DFT results

transition-state theory on HSE06-D3(BJ)//r²SCAN+rVV10 predicts that H2 adsorbed on a full inhibitor layer of (diethylamino)trimethylsilane (bound by SiMe3(NEt2) + H* → SiC3H9* + C4H11N; 0.7 per nm²) on methylated amorphous SiO2 (a model of SiOCH), with 2.8 Si-CH3 and 1.4 OH per nm² (1.45 nm² cell, gas at 10 Pa) (remark: r2SCAN+rVV10 missed its lab check on layers' densities and losses; one patch of a glass that a learned potential made; the slab may have a lower form) has a log10 of the equilibrium fractional coverage by the intact molecule, ignoring reactions (250 °C) of -7.5.
transition-state theory on r²SCAN+rVV10 gives (cyclopentadienyl)tris(dimethylamido)hafnium adsorbed on a full inhibitor layer of trichloro(propyl)silane (bound by Si(nPr)Cl3 → SiC3H7Cl2* + Cl*; 2.0 per nm²) on clean Cu(111) (at a gas pressure of 10 Pa, in a 1.48 nm² simulation cell) (remark: not checked against measurements; with estimated vibrations) a log10 of the equilibrium fractional coverage by the intact molecule, ignoring reactions (250 °C) of -7.9.
transition-state theory on optB88-vdW//r²SCAN+rVV10 gives (cyclopentadienyl)tris(dimethylamido)hafnium adsorbed on a full inhibitor layer of 1,3-dimethylimidazol-2-ylidene (bound by IMe → C5H7N2* + ½ H2; 3.4 per nm²), less one molecule per cell, on clean W(110) (at a gas pressure of 10 Pa, in a 1.48 nm² simulation cell) (remark: not checked against measurements; its electronic state is in doubt; with estimated vibrations) a log10 of the equilibrium fractional coverage by the intact molecule, ignoring reactions (250 °C) of -4.9.
transition-state theory on optB88-vdW//r²SCAN+rVV10 gives tricarbonyl(1,3-cyclohexadiene)ruthenium adsorbed on a-Si3N4 with 4.3 NH2/nm² and 4.3 NH/nm² (at a gas pressure of 10 Pa, in a 1.16 nm² simulation cell) (remark: not checked against measurements; one patch of a glass that a learned potential made; the slab has a lower form) a log10 of the equilibrium fractional coverage by the intact molecule, ignoring reactions (250 °C) of -5.8.
transition-state theory on rev-vdW-DF2//r²SCAN+rVV10 gives HfCl4 adsorbed on a full inhibitor layer of ethanol (bound by EtOH → C2H5O* + ½ H2; 6.7 per nm²), less one molecule per cell, on bare TiN(100) (1.78 nm² cell, gas at 10 Pa) (remark: not checked against measurements; it binds more strongly between the inhibitors; with estimated vibrations) a log10 of the equilibrium fractional coverage by the intact molecule, ignoring reactions (250 °C) of -9.1.
transition-state theory on optB88-vdW//r²SCAN+rVV10 gives TaCl5 adsorbed on a full inhibitor layer of butanethiol (bound by BuSH → C4H9S* + ½ H2; 5.9 per nm²), less one molecule per cell, on clean Mo(110) (at a gas pressure of 10 Pa, in a 1.54 nm² simulation cell) (remark: not checked against measurements; its electronic state is in doubt; the adsorbed precursor is ionized, so this holds only at about one per cell; with estimated vibrations) a log10 of the equilibrium fractional coverage by the intact molecule, ignoring reactions (400 °C) of -7.4.
transition-state theory on r²SCAN+rVV10 predicts that aniline adsorbed on aminated (001) facet of monoclinic HfO2 with bridge sites occupied by NH2 at 3.8 groups/nm² and OH at 3.8 groups/nm² (at a gas pressure of 10 Pa, in a 1.06 nm² simulation cell) (remark: not checked against measurements; the slab has a lower form) has a log10 of the equilibrium fractional coverage by the intact molecule, ignoring reactions (250 °C) of -4.8.
transition-state theory on optB88-vdW//r²SCAN+rVV10 gives tetrakis(dimethylamido)hafnium adsorbed on a full inhibitor layer of trimethoxy(propyl)silane (bound by Si(nPr)(OMe)3 → SiC6H15O3* + ½ H2; 1.9 per nm²), less one molecule per cell, on clean Ru(0001) (at a gas pressure of 10 Pa, in a 1.57 nm² simulation cell) (remark: not checked against measurements; with estimated vibrations) a log10 of the equilibrium fractional coverage by the intact molecule, ignoring reactions (250 °C) of -3.1.
transition-state theory on r²SCAN+rVV10 gives MoCl5 adsorbed on a full inhibitor layer of 1-octanethiol (bound by OctSH + OH* → C8H17S* + H2O; 4.5 per nm²) on amorphous Al2O3 film surface with an areal OH density of 7.2/nm² (at a gas pressure of 10 Pa, in a 1.11 nm² simulation cell) (remark: not checked against measurements; one patch of a glass that a learned potential made; the slab has a lower form; with estimated vibrations) a log10 of the equilibrium fractional coverage by the intact molecule, ignoring reactions (400 °C) of -9.6.